DFT results

Crystal & Case & Method & Remark & Energy of passivation with O$_{2}$ molecules as the source or sink of atoms (E$_{F}$ midway between the Ge VBM and CBM, negative if exothermic) [eV] & Passivation energy E$_{pass}$ (H$_{2}$O in, H$_{2}$ out, negative = exothermic) at midgap Fermi level of Ge [eV] \\
\hline
regular Ge-Ge bond near the GeO$_{2}$/Ge(001) interface with an O atom added & Ge side of interface 1, d = 1.1 Å & r2SCAN & one site in one model; not checked against measurements & -2.49 & -0.01 \\